Ge<sub>11</sub>Sb<sub>14</sub>Te<sub>50</sub>S<sub>25</sub> glass (at.%)
functional: r²SCAN with HSE06's shift
remark: a learned potential made the glass
refractive index n at λ = 1550 nm: 3.912

In<sub>6</sub>As<sub>34</sub>Se<sub>60</sub> glass (at.%)
functional: r²SCAN with HSE06's shift
remark: a learned potential made the glass
refractive index n at λ = 1550 nm: 2.856

Sn<sub>12</sub>Sb<sub>10</sub>Te<sub>52</sub>S<sub>26</sub> glass (at.%)
functional: r²SCAN with HSE06's shift
remark: a learned potential made the glass
refractive index n at λ = 1550 nm: 4.609

Ga<sub>28</sub>As<sub>36</sub>S<sub>36</sub> glass (at.%)
functional: r²SCAN with HSE06's shift
remark: a learned potential made the glass
refractive index n at λ = 1550 nm: 2.904

amorphous Si35Ge26S39
functional: r²SCAN with HSE06's shift
remark: a learned potential made the glass
refractive index n at λ = 1550 nm: 3.005

Te<sub>40</sub>As<sub>30</sub>Ge<sub>30</sub> glass
functional: r²SCAN with HSE06's shift
remark: a learned potential made the glass
refractive index n at λ = 1550 nm: 4.324

Ge<sub>5</sub>As<sub>6</sub>Se<sub>89</sub> glass (at.%)
functional: r²SCAN with HSE06's shift
remark: a learned potential made the glass
refractive index n at λ = 1550 nm: 2.580

Ge<sub>32</sub>S<sub>68</sub> glass (at.%)
functional: r²SCAN with HSE06's shift
remark: a learned potential made the glass
refractive index n at λ = 1550 nm: 2.038

Ge<sub>27</sub>As<sub>19</sub>Te<sub>54</sub> glass (at.%)
functional: r²SCAN with HSE06's shift
remark: a learned potential made the glass
refractive index n at λ = 1550 nm: 4.256

Ge<sub>21</sub>Sb<sub>13</sub>Te<sub>66</sub> glass (at.%)
functional: r²SCAN with HSE06's shift
remark: a learned potential made the glass
refractive index n at λ = 1550 nm: 4.676

Ga<sub>13</sub>Ag<sub>9</sub>As<sub>22</sub>Se<sub>56</sub> glass (at.%)
functional: r²SCAN with HSE06's shift
remark: a learned potential made the glass
refractive index n at λ = 1550 nm: 2.891

amorphous P15Te85
functional: r²SCAN with HSE06's shift
remark: a learned potential made the glass
refractive index n at λ = 1550 nm: 5.061

Ge<sub>31</sub>As<sub>37</sub>S<sub>32</sub> glass (at.%)
functional: r²SCAN with HSE06's shift
remark: a learned potential made the glass
refractive index n at λ = 1550 nm: 3.344

Ge<sub>48</sub>Sb<sub>18</sub>Te<sub>21</sub>S<sub>13</sub> glass (at.%)
functional: r²SCAN with HSE06's shift
remark: a learned potential made the glass
refractive index n at λ = 1550 nm: 4.663

As<sub>7</sub>Sb<sub>38</sub>Se<sub>55</sub> glass (at.%)
functional: r²SCAN with HSE06's shift
remark: a learned potential made the glass
refractive index n at λ = 1550 nm: 3.388

As<sub>9</sub>Sb<sub>19</sub>Te<sub>65</sub>Se<sub>7</sub> glass (at.%)
functional: r²SCAN with HSE06's shift
remark: a learned potential made the glass
refractive index n at λ = 1550 nm: 4.751

As<sub>9</sub>Sb<sub>59</sub>S<sub>32</sub> glass (at.%)
functional: r²SCAN with HSE06's shift
remark: a learned potential made the glass
refractive index n at λ = 1550 nm: 4.539

Ge<sub>21</sub>Te<sub>12</sub>Se<sub>47</sub>S<sub>20</sub> glass (at.%)
functional: r²SCAN with HSE06's shift
remark: a learned potential made the glass
refractive index n at λ = 1550 nm: 2.560

Ge<sub>23</sub>Sb<sub>11</sub>Se<sub>66</sub> glass (at.%)
functional: r²SCAN with HSE06's shift
remark: a learned potential made the glass
refractive index n at λ = 1550 nm: 2.637

Sb<sub>46</sub>Te<sub>21</sub>Se<sub>33</sub> glass (at.%)
functional: r²SCAN with HSE06's shift
remark: a learned potential made the glass
refractive index n at λ = 1550 nm: 4.356

As<sub>6</sub>Se<sub>74</sub>S<sub>20</sub> glass (at.%)
functional: r²SCAN with HSE06's shift
remark: a learned potential made the glass
refractive index n at λ = 1550 nm: 2.517

amorphous As26Ga14Se60
functional: r²SCAN with HSE06's shift
remark: a learned potential made the glass
refractive index n at λ = 1550 nm: 2.823

Ge<sub>24</sub>As<sub>46</sub>S<sub>30</sub> glass (at.%)
functional: r²SCAN with HSE06's shift
remark: a learned potential made the glass
refractive index n at λ = 1550 nm: 3.150

Sn<sub>10</sub>Ge<sub>10</sub>Sb<sub>22</sub>Se<sub>58</sub> glass (at.%)
functional: r²SCAN with HSE06's shift
remark: a learned potential made the glass
refractive index n at λ = 1550 nm: 3.246